First-principles data

Within scalar-relativistic CCSD(T), a two-atom system of uncharged Ca and Pd in free space (lowest-energy state found, separate α and β spatial orbitals) (remark: unlike r2SCAN's) is found to have a difference between the numbers of majority- and minority-spin electrons at 0.4 Å of 2 and a difference between the numbers of majority- and minority-spin electrons at 0.45 Å of 2.
Within scalar-relativistic PBE0, a two-atom system of uncharged Zn and Lu in free space (lowest-energy state found, separate α and β spatial orbitals) (remark: unlike r2SCAN's) is found to have a difference between the numbers of majority- and minority-spin electrons at 0.4 Å of 1.
an isolated pair of neutral Fe and Rh atoms (lowest electronic state found, spin-unrestricted) was studied in scalar-relativistic r²SCAN, where its difference between the numbers of majority- and minority-spin electrons at 0.25 Å equals 3, its difference between the numbers of majority- and minority-spin electrons at 0.3 Å equals 1, its difference between the numbers of majority- and minority-spin electrons at 0.35 Å equals 3, its difference between the numbers of majority- and minority-spin electrons at 0.4 Å equals 3, its difference between the numbers of majority- and minority-spin electrons at 0.45 Å equals 3 and its difference between the numbers of majority- and minority-spin electrons at 0.5 Å equals 3.
an isolated pair of neutral Co and Mo atoms (lowest electronic state found, spin-unrestricted) was studied in scalar-relativistic r²SCAN, where its difference between the numbers of majority- and minority-spin electrons at 1.2 Å equals 3, its difference between the numbers of majority- and minority-spin electrons at 1.3 Å equals 3, its difference between the numbers of majority- and minority-spin electrons at 1.4 Å equals 3, its difference between the numbers of majority- and minority-spin electrons at 1.5 Å equals 3, its difference between the numbers of majority- and minority-spin electrons at 1.6 Å equals 3 and its difference between the numbers of majority- and minority-spin electrons at 1.8 Å equals 3.
Within scalar-relativistic r²SCAN, a two-atom system of uncharged B and Tc in free space (lowest-energy state found, separate α and β spatial orbitals) is found to have a difference between the numbers of majority- and minority-spin electrons at 0.9 Å of 2, a difference between the numbers of majority- and minority-spin electrons at 1 Å of 2, a difference between the numbers of majority- and minority-spin electrons at 1.1 Å of 2, a difference between the numbers of majority- and minority-spin electrons at 1.2 Å of 2 and a difference between the numbers of majority- and minority-spin electrons at 1.3 Å of 2.
a two-atom system of uncharged Na and Te in free space (lowest-energy state found, separate α and β spatial orbitals) was studied in scalar-relativistic ωB97M-V (remark: unlike r2SCAN's), where its difference between the numbers of majority- and minority-spin electrons at 0.3 Å equals 1.
a two-atom system of uncharged Na and Tc in free space (lowest-energy state found, separate α and β spatial orbitals) was studied in scalar-relativistic ωB97M-V (remark: unlike r2SCAN's), where its difference between the numbers of majority- and minority-spin electrons at 0.2 Å equals 2.
a two-atom system of uncharged Be and Ne in free space (lowest-energy state found, separate α and β spatial orbitals) was studied in scalar-relativistic LDA (remark: unlike r2SCAN's), where its difference between the numbers of majority- and minority-spin electrons at 0.2 Å equals 0.00 and its difference between the numbers of majority- and minority-spin electrons at 0.25 Å equals 0.00.
a two-atom system of uncharged B and Rb in free space (lowest-energy state found, separate α and β spatial orbitals) was studied in scalar-relativistic r²SCAN, where its difference between the numbers of majority- and minority-spin electrons at 0.4 Å equals 2, its difference between the numbers of majority- and minority-spin electrons at 0.45 Å equals 2, its difference between the numbers of majority- and minority-spin electrons at 0.5 Å equals 2, its difference between the numbers of majority- and minority-spin electrons at 0.6 Å equals 2, its difference between the numbers of majority- and minority-spin electrons at 0.7 Å equals 2 and its difference between the numbers of majority- and minority-spin electrons at 0.8 Å equals 2.
a two-atom system of uncharged Kr and Pb in free space (lowest-energy state found, separate α and β spatial orbitals) was studied in scalar-relativistic r²SCAN, where its difference between the numbers of majority- and minority-spin electrons at 1.4 Å equals 2, its difference between the numbers of majority- and minority-spin electrons at 1.5 Å equals 2, its difference between the numbers of majority- and minority-spin electrons at 1.6 Å equals 2, its difference between the numbers of majority- and minority-spin electrons at 1.8 Å equals 2, its difference between the numbers of majority- and minority-spin electrons at 2 Å equals 2 and its difference between the numbers of majority- and minority-spin electrons at 2.2 Å equals 2.
an isolated pair of neutral Tc and Bi atoms (lowest electronic state found, spin-unrestricted) was studied in scalar-relativistic LDA (remark: unlike r2SCAN's), where its difference between the numbers of majority- and minority-spin electrons at 2.4 Å equals 2.
a two-atom system of uncharged O and Bi in free space (lowest-energy state found, separate α and β spatial orbitals) was studied in scalar-relativistic r²SCAN, where its difference between the numbers of majority- and minority-spin electrons at 1.1 Å equals 1, its difference between the numbers of majority- and minority-spin electrons at 1.2 Å equals 1, its difference between the numbers of majority- and minority-spin electrons at 1.3 Å equals 1, its difference between the numbers of majority- and minority-spin electrons at 1.4 Å equals 1, its difference between the numbers of majority- and minority-spin electrons at 1.5 Å equals 1 and its difference between the numbers of majority- and minority-spin electrons at 1.6 Å equals 1.
a two-atom system of uncharged V and Br in free space (lowest-energy state found, separate α and β spatial orbitals) was studied in scalar-relativistic MP2 (remark: unlike r2SCAN's), where its difference between the numbers of majority- and minority-spin electrons at 1 Å equals 0.00, its difference between the numbers of majority- and minority-spin electrons at 1.2 Å equals 2, its difference between the numbers of majority- and minority-spin electrons at 1.3 Å equals 2, its difference between the numbers of majority- and minority-spin electrons at 1.4 Å equals 2 and its difference between the numbers of majority- and minority-spin electrons at 1.5 Å equals 2.
Within scalar-relativistic r²SCAN, a two-atom system of uncharged Ge and Cs in free space (lowest-energy state found, separate α and β spatial orbitals) is found to have a difference between the numbers of majority- and minority-spin electrons at 1.4 Å of 1, a difference between the numbers of majority- and minority-spin electrons at 1.5 Å of 1, a difference between the numbers of majority- and minority-spin electrons at 1.6 Å of 1, a difference between the numbers of majority- and minority-spin electrons at 1.8 Å of 1, a difference between the numbers of majority- and minority-spin electrons at 2 Å of 1 and a difference between the numbers of majority- and minority-spin electrons at 2.2 Å of 1.
Within scalar-relativistic MP2, a two-atom system of uncharged Tc and Ru in free space (lowest-energy state found, separate α and β spatial orbitals) (remark: unlike r2SCAN's) is found to have a difference between the numbers of majority- and minority-spin electrons at 0.45 Å of 3, a difference between the numbers of majority- and minority-spin electrons at 0.7 Å of 3, a difference between the numbers of majority- and minority-spin electrons at 1.4 Å of 3 and a difference between the numbers of majority- and minority-spin electrons at 1.5 Å of 3.
an isolated pair of neutral F and Au atoms (lowest electronic state found, spin-unrestricted) was studied in scalar-relativistic r²SCAN, where its difference between the numbers of majority- and minority-spin electrons at 0.25 Å equals 0.00, its difference between the numbers of majority- and minority-spin electrons at 0.3 Å equals 0.00, its difference between the numbers of majority- and minority-spin electrons at 0.35 Å equals 0.00, its difference between the numbers of majority- and minority-spin electrons at 0.4 Å equals 0.00, its difference between the numbers of majority- and minority-spin electrons at 0.45 Å equals 0.00 and its difference between the numbers of majority- and minority-spin electrons at 0.5 Å equals 0.00.
Within scalar-relativistic PBE0, a two-atom system of uncharged O and Ru in free space (lowest-energy state found, separate α and β spatial orbitals) (remark: unlike r2SCAN's) is found to have a difference between the numbers of majority- and minority-spin electrons at 0.6 Å of 0.00 and a difference between the numbers of majority- and minority-spin electrons at 1.3 Å of 0.00.
Within scalar-relativistic r²SCAN, a two-atom system of uncharged Na and Mg in free space (lowest-energy state found, separate α and β spatial orbitals) is found to have a difference between the numbers of majority- and minority-spin electrons at 0.35 Å of 1, a difference between the numbers of majority- and minority-spin electrons at 0.4 Å of 1, a difference between the numbers of majority- and minority-spin electrons at 0.45 Å of 1, a difference between the numbers of majority- and minority-spin electrons at 0.5 Å of 1, a difference between the numbers of majority- and minority-spin electrons at 0.6 Å of 3 and a difference between the numbers of majority- and minority-spin electrons at 0.7 Å of 1.
a two-atom system of uncharged Rh and Lu in free space (lowest-energy state found, separate α and β spatial orbitals) was studied in scalar-relativistic LDA (remark: unlike r2SCAN's), where its difference between the numbers of majority- and minority-spin electrons at 0.8 Å equals 0.00.
Within scalar-relativistic MP2, a two-atom system of uncharged Ar and Sc in free space (lowest-energy state found, separate α and β spatial orbitals) (remark: unlike r2SCAN's) is found to have a difference between the numbers of majority- and minority-spin electrons at 0.7 Å of 1 and a difference between the numbers of majority- and minority-spin electrons at 1 Å of 3.
Within scalar-relativistic ωB97M-V, a pair of neutral Xe atoms in vacuum (lowest-energy state found, separate α and β spatial orbitals) (remark: unlike r2SCAN's) is found to have a difference between the numbers of majority- and minority-spin electrons at 0.6 Å of 4 and a difference between the numbers of majority- and minority-spin electrons at 1.6 Å of 0.00.
Within scalar-relativistic r²SCAN, a two-atom system of uncharged V and Ni in free space (lowest-energy state found, separate α and β spatial orbitals) is found to have a difference between the numbers of majority- and minority-spin electrons at 1.3 Å of 3, a difference between the numbers of majority- and minority-spin electrons at 1.4 Å of 3, a difference between the numbers of majority- and minority-spin electrons at 1.5 Å of 3 and a difference between the numbers of majority- and minority-spin electrons at 1.6 Å of 3.
Within scalar-relativistic MP2, a two-atom system of uncharged Zn and Hf in free space (lowest-energy state found, separate α and β spatial orbitals) (remark: less sure, as one determinant describes the pair poorly; unlike r2SCAN's) is found to have a difference between the numbers of majority- and minority-spin electrons at 1.8 Å of 2 and a difference between the numbers of majority- and minority-spin electrons at 2 Å of 2.
a two-atom system of uncharged H and C in free space (lowest-energy state found, separate α and β spatial orbitals) was studied in scalar-relativistic ωB97M-V (remark: unlike r2SCAN's), where its difference between the numbers of majority- and minority-spin electrons at 0.2 Å equals 1, its difference between the numbers of majority- and minority-spin electrons at 0.25 Å equals 1, its difference between the numbers of majority- and minority-spin electrons at 0.3 Å equals 1, its difference between the numbers of majority- and minority-spin electrons at 0.35 Å equals 1, its difference between the numbers of majority- and minority-spin electrons at 0.4 Å equals 1 and its difference between the numbers of majority- and minority-spin electrons at 0.45 Å equals 1.